Computed values

Within a collision-limit estimate on CCSD(T)//PBE0-D3(BJ), the gas-phase reaction Ca(allyl)2 → Ca(allyl) + allyl (remark: not checked against measurements; the program warned about an electronic state) is found to have a log10 of an upper bound on the high-pressure rate constant in s⁻¹ (400 °C) of -0.2.